Calculated properties

According to r2SCAN+rVV10, an adsorbed 6-atom Nb cluster on hydroxylated monoclinic-phase HfO2(-111) carrying 2.3 terminal and 2.3 bridging OH per nm² (most favorable lying-down configuration) (remark: the flat form isn't level) has a d_min(Nb-Nb) in the cluster of 2.28 Å, a d_min(O_surf) of 2.09 Å, a net Bader charge of the cluster of 1.52 e, a total Hirshfeld spin moment of the cluster of 1.4 μB and an adhesion energy relative to the free cluster frozen in its supported geometry (positive = bound) of 9.29 eV.